Task: estimate the PBEsol on r2SCAN+rVV10 geometries result for a freestanding (111)-oriented monoclinic Hf0.5Zr0.5O2 (P21/c) thin film with a thickness of 5 cation layers (Hf and Zr in alternate planes, with 4 H2O taken up on each face per 49 Å² cell) (remark: not checked against measurements).
Answer: relative energy ΔE taking the bulk m-phase (P21/c) and isolated H2O at 0 K as zero -71.9 meV per cation

Task: estimate the r2SCAN on r2SCAN+rVV10 geometries result for an unsupported (101) nanosheet comprising 3 cationic layers of t-ZrO2 (P42/nmc) (indexed on a 3.6 × 3.6 × 5.2 Å cell, with 4 H2O taken up on each face per 45 Å² cell) (remark: not checked against measurements).
Answer: relative energy ΔE taking the bulk m-phase (P21/c) and isolated H2O at 0 K as zero -77.0 meV per cation and relative energy of the parent bulk polymorph, referenced to bulk monoclinic P21/c 79.8 meV per cation

Task: estimate the one-shot HSE06 on r2SCAN+rVV10 orbitals and geometries result for a freestanding (010)-oriented antipolar Pbca HfO2 thin film with a thickness of 6 cation layers (indexed on a 10.0 × 5.2 × 5.0 Å cell, with 2 H2O taken up on each face per 50 Å² cell) (remark: not checked against measurements).
Answer: relative energy ΔE taking the bulk m-phase (P21/c) and isolated H2O at 0 K as zero 167.0 meV per cation and relative energy of the parent bulk polymorph, referenced to bulk monoclinic P21/c 56.9 meV per cation